Simulation summary

formula & space group & system & method & remark & formation energy [eV/atom] \\
\hline
P$_2$WO$_8$ & P$\bar{3}$m1 & two-dimensional crystal, 1 layer thick & r²SCAN+rVV10 & - & -2.13 \\
Ag5In2Sn & Pmmm & - & r²SCAN+SOC & - & 0.02 \\
MgMn$_2$Cl$_6$ & C2/m & - & r²SCAN & not the ground state; doubtful: it includes the strain energy of another functional's geometry & -1.81 \\
Hf3ScGe4Sb4 & I4mm & - & r²SCAN & - & -0.53 \\
Pb2Si4CGe5 & R3 & - & PET-OMat-S (machine-learned potential) & - & 0.31 \\
Ca$_2$MgSe$_3$ & Immm & - & GGA-PBEsol & - & -1.76 \\
MgHgI$_2$ & R$\bar{3}$m & - & optPBE-vdW & doubtful: it includes the strain energy of another functional's geometry & -1.02 \\
Ti$_4$CoIr$_3$Ge$_4$ & Pm & - & PET-OMat-S (machine-learned potential) & - & -0.69 \\
HfZrSbAs & P$\bar{6}$m2 & - & PET-OMat-S (machine-learned potential) & - & -0.87 \\
La$_3$FeAu & C2/m & - & GGA-PBEsol & - & -0.26 \\
ErCu2Si2 & I4/mmm & - & SOGGA & doubtful: it includes the strain energy of another functional's geometry & -0.62 \\
RbTl$_2$ClBr$_2$ & Cm & - & MS1 & doubtful: it includes the strain energy of another functional's geometry & -1.28 \\
barium yttrium tantalate (Ba$_2$YTaO$_6$) & I4/m & - & GGA-PBEsol & - & -3.31 \\
Ge4Si9C & Cm & - & PET-OMat-S (machine-learned potential) & - & 0.11 \\
TaVMo & Imma & - & BLYP & doubtful: it includes the strain energy of another functional's geometry & -0.09 \\
InGeI3 & Cmcm & - & MACE-MPA-0 (machine-learned potential) & - & -0.53 \\
Fr$_2$NiH$_4$ & I4/mmm & - & HSE06 & - & -0.22 \\
Sr$_2$Pd$_2$Ga & Immm & - & MACE-MPA-0 (machine-learned potential) & - & -0.67 \\
NaAgF2 & C2/m & - & HSE06 & - & -1.94 \\
HfTi2AlN & Cmcm & - & r²SCAN+SOC & doubtful: it includes the strain energy of another functional's geometry & -1.08 \\
Mg$_2$Y$_3$Au$_3$Zn & Amm2 & - & BEEF-vdW & doubtful: it includes the strain energy of another functional's geometry & -0.65 \\
Ti$_3$Ta & Imm2 & - & r²SCAN & - & 0.07 \\
In$_4$P$_3$As & I2$_1$2$_1$2$_1$ & - & HSE06 & doubtful: it includes the strain energy of another functional's geometry & -0.34 \\
Mo2IrPt5 & Amm2 & - & LDA & - & -0.25 \\
Ca$_3$RhGa$_3$Ge$_2$ & P$\bar{6}$2m & - & GGA-PBEsol & - & -0.63 \\
MoRuIrO$_6$ & P3m1 & - & GGA-PBEsol & - & -1.03 \\
Hf2Zr3N4 & P-3m1 & - & TM & doubtful: it includes the strain energy of another functional's geometry & -1.70 \\
Cs$_2$PbZn$_2$S$_4$ & C2/m & - & PBEsol+D3(BJ) & doubtful: it includes the strain energy of another functional's geometry & -1.04 \\
Be2Zn3SSe4 & Cm & - & PET-MAD-S 1.6+D3(BJ) (machine-learned potential) & - & -0.92 \\
Rb$_2$K$_2$AuBr$_2$Cl & P2/m & - & r²SCAN & - & -1.65 \\
CuHg$_3$Co$_4$S$_8$ & R$\bar{3}$m & - & r²SCAN & - & -0.31 \\
W$_2$C$_3$ & Imm2 & - & vdW-DF2 & doubtful: it includes the strain energy of another functional's geometry & 0.71 \\